DFT results

Q: What does r²SCAN give for an O atom (bonded to 1 Ga and 2 Zn; 3.63 Å from the defect) at an O vacancy holding two H (charge +2; as one H on metal and a hydroxyl; the missing O was bonded to 3 In and 1 Zn; nearest metals In at 2.1 Å, In at 2.1 Å, In at 2.6 Å, Zn at 2.7 Å and Ga at 3.2 Å) in amorphous InGaZnO4 quenched at 3 K/ps (remark: such values missed their lab check; a learned potential made the glass)?
A: The ¹⁷O quadrupole coupling constant (C_Q) is 5.02 MHz and the electric-field-gradient (EFG) asymmetry η is 0.47.